Computed values

Crystal & Case & Method & Remark & C_Q (e²qQ/h) of ¹⁷O [MHz] & ηQ \\
\hline
non-crystalline InGaZnO4 formed by cooling at 3 kelvin per picosecond & O atom (bonded to 2 In and 1 Zn; 2.87 Å from the defect) at an O vacancy holding two H (charge 0; as two H on metals; the missing O was bonded to 3 Ga; nearest metals Ga at 1.6 Å, Ga at 2.1 Å, Ga at 2.8 Å, Ga at 2.9 Å and Zn at 3.3 Å) & r²SCAN & such values missed their lab check; a learned potential made the glass; includes a lasting rearrangement of the glass & 4.59 & 0.89 \\